First-principles data

We ran DFT-r2SCAN on CaZn(CO3)2 (R-3) and found that its frequency ω of the strongest infrared-active mode is 1410 cm-1, its intensity of the strongest IR band is 5996 km/mol, its total IR intensity is 7728 km/mol and its maximum polar LO phonon wavenumber is 1568 cm-1.
We ran r2SCAN+rVV10 and r2SCAN on Sn2O3 (R-3) and found that its frequency ω of the strongest infrared-active mode is 466 cm-1, its intensity of the strongest IR band is 1387 km/mol, its total IR intensity is 3879 km/mol and its maximum polar LO phonon wavenumber is 659 cm-1.
We ran DFT-r2SCAN on BaAlGeH (P3m1) and found that its frequency ω of the strongest infrared-active mode is 852 cm-1, its intensity of the strongest IR band is 3859 km/mol, its total IR intensity is 7377 km/mol and its maximum polar LO phonon wavenumber is 1380 cm-1.
We ran DFT-r2SCAN on Ba3In4O9 (R32) and found that its frequency ω of the strongest infrared-active mode is 289 cm-1, its intensity of the strongest IR band is 2857 km/mol, its total IR intensity is 11084 km/mol and its maximum polar LO phonon wavenumber is 678 cm-1.
We ran r2SCAN and HSE06 on AgB2S4O16 (P-1) and found that its frequency ω of the strongest infrared-active mode is 964 cm-1, its intensity of the strongest IR band is 5744 km/mol, its total IR intensity is 20903 km/mol and its maximum polar LO phonon wavenumber is 1413 cm-1.
When AgPSe2 (P212121) is calculated with r2SCAN+rVV10 and r2SCAN, the frequency ω of the strongest infrared-active mode is 299 cm-1, the intensity of the strongest IR band is 225 km/mol, the total IR intensity is 527 km/mol and the maximum polar LO phonon wavenumber is 382 cm-1.
We ran DFT-r2SCAN on YAG (Y3Al5O12) and found that its frequency ω of the strongest infrared-active mode is 453 cm-1, its intensity of the strongest IR band is 3048 km/mol, its total IR intensity is 15327 km/mol and its maximum polar LO phonon wavenumber is 856 cm-1.
We ran DFT-r2SCAN on Na3Ca2BiO6 (Fddd) and found that its frequency ω of the strongest infrared-active mode is 338 cm-1, its intensity of the strongest IR band is 1398 km/mol, its total IR intensity is 5942 km/mol and its maximum polar LO phonon wavenumber is 561 cm-1.
We ran r2SCAN+U+rVV10 and HSE06 on CsNiI3 (P6_3/mmc) and found that its frequency ω of the strongest infrared-active mode is 126 cm-1, its intensity of the strongest IR band is 141 km/mol, its total IR intensity is 306 km/mol and its maximum polar LO phonon wavenumber is 169 cm-1.
When K2PtF6 (P-3m1) is calculated with DFT-r2SCAN, the frequency ω of the strongest infrared-active mode is 565 cm-1, the intensity of the strongest IR band is 679 km/mol, the total IR intensity is 1327 km/mol and the maximum polar LO phonon wavenumber is 614 cm-1.
When AgBS2 (R3c) is calculated with DFT-r2SCAN, the frequency ω of the strongest infrared-active mode is 854 cm-1, the intensity of the strongest IR band is 584 km/mol, the total IR intensity is 1335 km/mol and the maximum polar LO phonon wavenumber is 970 cm-1.
We ran r2SCAN and HSE06 on MgPt3(SO4)6 (R3) and found that its frequency ω of the strongest infrared-active mode is 907 cm-1, its intensity of the strongest IR band is 6422 km/mol, its total IR intensity is 29051 km/mol and its maximum polar LO phonon wavenumber is 1316 cm-1.
We ran DFT-r2SCAN on NaBeAs (P63/mmc) and found that its frequency ω of the strongest infrared-active mode is 582 cm-1, its intensity of the strongest IR band is 798 km/mol, its total IR intensity is 1036 km/mol and its maximum polar LO phonon wavenumber is 621 cm-1.
We ran DFT-r2SCAN on ZnIn2SnO6 (R3) and found that its frequency ω of the strongest infrared-active mode is 441 cm-1, its intensity of the strongest IR band is 2435 km/mol, its total IR intensity is 6690 km/mol and its maximum polar LO phonon wavenumber is 651 cm-1.
We ran r2SCAN and HSE06 on Ca11Mn2N10 (Cm) and found that its frequency ω of the strongest infrared-active mode is 591 cm-1, its intensity of the strongest IR band is 3230 km/mol, its total IR intensity is 25161 km/mol and its maximum polar LO phonon wavenumber is 886 cm-1.
When Cu8Fe2O5(PO4)4 (C2) is calculated with r2SCAN+U and HSE06, the frequency ω of the strongest infrared-active mode is 994 cm-1, the intensity of the strongest IR band is 3220 km/mol, the total IR intensity is 27978 km/mol and the maximum polar LO phonon wavenumber is 1139 cm-1.
When C4H6CuO5 (Pmn2_1) is calculated with r2SCAN+rVV10 and HSE06, the frequency ω of the strongest infrared-active mode is 1568 cm-1, the intensity of the strongest IR band is 1423 km/mol, the total IR intensity is 7017 km/mol and the maximum polar LO phonon wavenumber is 3613 cm-1.
We ran DFT-r2SCAN on NZP-type BaTi4(PO4)6 and found that its frequency ω of the strongest infrared-active mode is 973 cm-1, its intensity of the strongest IR band is 12738 km/mol, its total IR intensity is 56336 km/mol and its maximum polar LO phonon wavenumber is 1238 cm-1.
When SnSbBS4 (P2_1) is calculated with r2SCAN+rVV10 and r2SCAN, the frequency ω of the strongest infrared-active mode is 857 cm-1, the intensity of the strongest IR band is 931 km/mol, the total IR intensity is 3127 km/mol and the maximum polar LO phonon wavenumber is 915 cm-1.
When CoF3 (C2/c) is calculated with r2SCAN+U and HSE06, the frequency ω of the strongest infrared-active mode is 521 cm-1, the intensity of the strongest IR band is 498 km/mol, the total IR intensity is 1863 km/mol and the maximum polar LO phonon wavenumber is 690 cm-1.
When Sr3Co2O4Cl2 (I4/mmm) is calculated with r2SCAN+U and HSE06, the frequency ω of the strongest infrared-active mode is 310 cm-1, the intensity of the strongest IR band is 2555 km/mol, the total IR intensity is 5664 km/mol and the maximum polar LO phonon wavenumber is 593 cm-1.
We ran r2SCAN+rVV10 and r2SCAN on BaInAlTe4 (P4/nbm) and found that its frequency ω of the strongest infrared-active mode is 176 cm-1, its intensity of the strongest IR band is 364 km/mol, its total IR intensity is 1328 km/mol and its maximum polar LO phonon wavenumber is 328 cm-1.
We ran r2SCAN+U and HSE06 on Y2ZnMnO6 (P2_1/c) and found that its frequency ω of the strongest infrared-active mode is 436 cm-1, its intensity of the strongest IR band is 1132 km/mol, its total IR intensity is 9095 km/mol and its maximum polar LO phonon wavenumber is 693 cm-1.
We ran DFT-r2SCAN on HfSi2O6 (C2/c) and found that its frequency ω of the strongest infrared-active mode is 819 cm-1, its intensity of the strongest IR band is 1762 km/mol, its total IR intensity is 8442 km/mol and its maximum polar LO phonon wavenumber is 1195 cm-1.